Computed values

We ran PBEsol on grain boundary diffusion of Ge along the Σ5 (310)[001] symmetric tilt grain boundary in fcc Rh (remark: the same calculation in r2SCAN missed its lab check) and found that its ΔE$_{sub}$ of Ge relative to the most stable Ge state there is 0.00 eV, its energy difference between the substitutional Ge–vacancy pair on Rh sites and the most stable state of Ge there is 1.26 eV and its energy of the Ge interstitial/interstitialcy relative to the lowest-energy Ge configuration there is 0.52 eV.
When Ge diffusion in bulk hcp Ru is calculated with RPBE (remark: the same calculation in r2SCAN missed its lab check), the ΔE$_{sub}$ of Ge relative to the most stable Ge state there is 0.00 eV and the energy difference between the substitutional Ge–vacancy pair on Ru sites and the most stable state of Ge there is 2.25 eV.